Simulation summary

hexagonal WC, +3% [11-20] uniaxial strain / HSE12s / calculated VBM–CBM gap: 0.00 eV [expt.: unstrained WC (P-6m2): band gap = 0 eV (a metal, no gap)]
Mo2VReS8 (space group Imm2, No. 44) / HISS+SOC / calculated VBM–CBM gap: 1.02 eV
TaNb2BiO10 (space group Cm, No. 8), at 8 gigapascals / HSE06@PBE / calculated VBM–CBM gap: 2.91 eV
Mg2SbAs3 (space group Cmc21) / hybrid DFT (HSE06) / calculated VBM–CBM gap: 1.17 eV
Cs2NbCl4I2 (space group I4/mmm, No. 139) / OFR2 / calculated VBM–CBM gap: 0.00 eV
Fe5Cd (space group Cmmm), on the lattice of Fe5Zn / DFT (r2SCAN) / calculated VBM–CBM gap: 0.00 eV
Ru2CoNiAl4 (space group Immm, No. 71) / hybrid DFT (HSE06) / calculated VBM–CBM gap: 0.00 eV
Na3Ba3As2Bi (space group P-62m, No. 189), at 3 gigapascals / DFT (r2SCAN) / calculated VBM–CBM gap: 1.12 eV